DFT results

HISS gives a neutral vacant tellurium site (VTe) in LiLuTe2 in P-3m1 (36-atom simulation cell) (remark: doubtful: the run may have ended in a false, metastable or unconverged electronic or spin state) a calculated largest eigenvalue gap in the neighborhood of the Fermi level of 1.506 eV, a total magnetic moment per cell of 0.000 μB and a maximum spin magnetic moment on a single atom of 0.026 μB.

rVV10 gives a 2D sheet of CaMgP2Se6 in R3 (4L) (remark: doubtful) an EA of 4.36 eV.

r2SCAN+SOC predicts that Se substituting for S in a sheet of CoTeS (1 in 12) (remark: doubtful: it includes the strain energy of another functional's geometry) has a substitution energy of 0.07 eV.

DFT-HSE06 predicts that the (11-20) surface of InGa4Bi in P6/mmm (7.1 Å film) (remark: doubtful: it includes the strain energy of another functional's geometry) has a surface energy of 0.34 J/m2.

HSE12s predicts that the (100) MgAg2GeO4 surface in I-4 (film thickness 7.5 Å) has a VBM depth below vacuum of 7.24 eV.

DFT-PBEsol predicts that a neutral vacant yttrium site (VY) (site 2 of 4) in Y8CoIn3 in P6_3mc (relative to the pure elements, supercell of 24 atoms) has a defect formation energy of 2.32 eV.

DFT-HSE06 gives tellurium replacing bromine (TeBr) (5-fold site) in K2NiBr5 in I4mm (substitution level 1/20) a calculated largest eigenvalue gap in the neighborhood of the Fermi level of 0.595 eV, a calculated E_gap (HOMO-LUMO) of 0.538 eV, a total magnetic moment per cell of 3 μB and a maximum spin magnetic moment on a single atom of 1.327 μB.

DFT-r2SCAN gives gold replacing rhodium (AuRh) (site 1 of 3) in Sc2Ir3Rh3B4 in P2/m (substitution level 1/6) a density of states N(E) averaged over approximately EF ± 0.4 eV of 0.345 states/eV per atom.